Simulation summary

| Compound | Space group | Theory | Result |
|---|---|---|---|
| La6CoIn2Ga | R-3 | r2SCAN | nearest neighbours (Co–In) 2.75 Å; nearest neighbours (La–Co) 3.01 Å; nearest neighbours (La–Ga) 3.15 Å |
| Mg6Rh5Zn | Immm | r2SCAN | elastic constant (C11) 206 GPa; elastic constant (C12) 91.2 GPa; elastic constant (C13) 54.5 GPa; elastic constant (C22) 151 GPa; elastic constant (C23) 96.9 GPa; elastic constant (C33) 202 GPa |